First-principles data

Compound, Method, Heyd–Scuseria–Ernzerhof (HSE06) bulk modulus B [GPa], G_HSE06 [GPa], Modulus of elasticity (HSE06) [GPa]
anilite (Cu7S4), DFT-HSE06, 80, 19, 54